* F-43m InSb(110) on I-42d CuInTe2(110): r2SCAN+rVV10 interfacial work of separation 0.99 J/m2, minimum interfacial distance 2.52 Å, dipole-induced potential shift at the interface -0.19 eV
* LaSi/Si(001) Schottky contact, with interfacial Au: r²SCAN interface energy E_int 0.37 J/m2
* MoS2 monolayer/PdTe2 interface: r2SCAN+rVV10 unrelaxed W_sep 0.289 J/m2, interface distance d 3.409 Å, work function Φ of the contact 4.797 eV, VL shift on addition of the two-dimensional layer 0.097 eV
* tetragonal AgGaSe2(101)/tetragonal Ga2Te5(100) junction: r2SCAN+rVV10 interfacial work of separation 0.40 J/m2, minimum interfacial distance 2.74 Å, dipole-induced potential shift at the interface 0.20 eV